a shorted capacitor of polar (Pca21) ZrO2 (001) between Ti-ended TiN(111) electrodes, 8 cation planes thick, rock-salt TiN strained to fit the film, abrupt single-domain model, polarization counted from cubic fluorite, with 1/2 O added for each outermost cation at its top interface, polarized away from the top interface by RPBE on r²SCAN+rVV10 geometries (remark: not checked against measurements; includes any change in the interface's reconstruction) => uncorrected oxygen incorporation energy at the stoichiometric interface with respect to O$_{2}$ at 0 K -4.79 eV per O added